Calculated properties

[r2SCAN+rVV10] α-cristobalite SiO2(101) with a single-silanol density of 4.9 nm⁻², gain peak (mostly the O-H stretch of hydrogen-bonded OH bonded to Si) in the infrared difference spectrum (after less before, reacting groups only, field normal to the surface, 20 cm-1 line width) of the step O-HfCl(OH)2* + H2O → O-Hf(OH)3* + HCl (earlier: HfCl4 binds at O-H and loses Cl as HCl, then H2O replaces the grafted group's Cl with OH, releasing HCl (twice)), 1.6 nm² cell (remark: such values missed their lab check in r2SCAN+rVV10; the product may have lower forms): harmonic wavenumber = 3333 cm-1